Computed values

At the r2SCAN level, the (010) surface plane of monoclinic ordered Hg0.25Zn0.75Te (No. 8) (8.7 Å slab) shows a CBM depth below vacuum of 3.62 eV.

At the MACE-MPA-0 (machine-learned potential) level, monoclinic Mg6Si2SO (No. 12) shows a G_H of 11.97 GPa, a VRH Young's modulus of 33.70 GPa, a highest zone-center phonon frequency of the computed cell of 356.9 cm⁻¹, an isotropic Poisson ratio (VRH) of 0.408, a longitudinal acoustic velocity (polycrystalline average) of 5.895 km/s and a shear sound speed (polycrystalline) of 2.323 km/s.

According to PBEsol, orthorhombic WMoIrAg (No. 51) has a bulk elastic modulus of 277 GPa.

At the HSE06 level, the (10-11) surface of Co2ZnSn4 (R-3m) (10.8 Å film) shows a work function φ of 4.51 eV.